First-principles data

According to PBEsol on r2SCAN geometries, palladium replacing niobium (PdNb) in niobium trialuminide (I4/mmm) (chemical-potential range limited by precipitation of the pure elements or by vacancies forming spontaneously, without other compounds as competing phases) (remark: not checked against measurements) has a solution energy (Nb-rich, Pd from bulk Pd) of 0.49 eV and a solution energy (Al-rich, Pd from bulk Pd) of -1.21 eV.